DFT results

| compound | space group | system | theory | remark | average electron effective mass [m₀] | experiment |
|---|---|---|---|---|---|---|
| Re2AuCuO8 | I-4, No. 82 | - | DFT-PBEsol | - | 0.95 | - |
| Al2GaIn2Sb5 | Cm, No. 8 | (001) biaxial strain, ε = -3% | optB88-vdW | - | 0.03 | - |
| ferroelectric orthorhombic HfO2 | - | (001) biaxial strain, ε = +1% | DFT (LDA) | - | 1.77 | - |
| V2InTlO6 | R-3, No. 148 | R-3 configuration, 100% heteroatomic pairs | DFT-PBEsol | doubtful | 8.89 | - |
| Bi2Te3 | R-3m, No. 166 | (0001) biaxial strain, ε∥ = +1.5%, ε⊥ = 0 | PBE+D3(BJ) | doubtful: the gap is so narrow that the bands may be inverted | 0.08 | unstrained Bi2Te3 (tetradymite, R-3m): electron mass = 0.58 m_e (density-of-states) |
| NaCsI2 | P-3m1, No. 164 | - | DFT-PBE | - | 0.32 | - |
| HfGeSi2O8 | I-4m2 | - | DFT-PBE | - | 0.36 | - |
| CuAsF4 | R-3m, No. 166 | - | DFT-PBE | - | 1.17 | - |